Computed values

r2SCAN meta-GGA predicts that the S<sub>2</sub>SeTi<sub>3</sub> (010) surface (#8) (film 6.5 angstroms in thickness) (remark: doubtful: it includes the strain energy of another functional's geometry) has a surface energy of 1.55 J/m2.

DFT-LDA predicts that the Cu<sub>4</sub>Pt (10-11) surface (#166) (film 4.5 angstroms in thickness) has a surface energy of 2.09 J/m2.

DFT-LDA predicts that the ordered In<sub>0.5</sub>Al<sub>0.5</sub>N (010) surface (#31) (film 11.8 angstroms in thickness) (remark: doubtful: it includes the strain energy of another functional's geometry) has a surface energy of 3.74 J/m2.

MACE-MPA-0+D3(BJ) (machine-learned potential) gives the (001) surface of YTaO4 (P21) (5.3 Å film) a surface energy of 2.23 J/m2.

PW91 gives the beta-manganese dioxide (100) surface (#136) (film 6.7 angstroms in thickness) (remark: not the ground state) a surface energy of 1.07 J/m2.

PET-OMat-S (machine-learned potential) gives the AlBNSb (11-20) surface (#160) (film 8.5 angstroms in thickness) a surface energy of 0.37 J/m2.

DFT-LDA predicts that the (001) surface of Na3HF2 (C2/m) (6.3 Å film) has a surface energy of 0.56 J/m2.

DFT-LDA gives the rutile germanium dioxide (100) surface (#136) (film 8.9 angstroms in thickness) (remark: doubtful: it includes the strain energy of another functional's geometry) a surface energy of 1.40 J/m2.